* amorphous SiO2 surface carrying 4.1 × 10¹⁴ OH/cm², band of the O-C stretch of CH3 bonded to O (3 modes per cell) at the reacting site after the step O-H* + Si(nPr)(OMe)3 → O-Si(nPr)(OMe)2* + MeOH, 1.5 nm² cell: r2SCAN+rVV10 (remark: such values missed their lab check in r2SCAN+rVV10; one small patch, and a learned potential made the glass; the product may have lower forms) intensity-weighted ⟨ν̃_harm⟩ 1092 cm^-1, ω_harm (D in place of H) 1062 cm^-1
* zinc-blende GaAs in F-43m, C on As's site next to a vacancy of As, charge +2, Cs symmetry, local vibrational mode: the 2nd highest of 3: PBEsol at r2SCAN's lattice harmonic vibrational frequency (64-site supercell, single k-point) 573 cm^-1
* amorphous HfO2 surface carrying 6.7 × 10¹⁴ OH/cm², band of the O-H stretch of hydrogen-bonded OH bonded to two Hf (the higher in wavenumber of 2 such; one mode per cell) at the reacting site after the step O-H* + O-HfCl3* → (O)2HfCl2* + HCl (earlier: HfCl4 binds at O-H and loses Cl as HCl), 1.2 nm² cell: r2SCAN+rVV10 (remark: such values missed their lab check in r2SCAN+rVV10; one small patch, and a learned potential made the glass; the product may have lower forms) vibrational frequency in the harmonic approximation 3660 cm^-1, ω_harm (D in place of H) 2663 cm^-1
* clean (0001) surface of ruthenium, band of the symmetric Ru-C stretch of CH3 bonded to three Ru (one mode per cell) at the reacting site after the step NMe2* → NMe* + CH3* (earlier: NMe2 is adsorbed alone), 1.0 nm² cell: r2SCAN+rVV10 (remark: such values missed their lab check in r2SCAN+rVV10; the product may have lower forms) vibrational frequency in the harmonic approximation 388 cm^-1, ω_harm (D in place of H) 362 cm^-1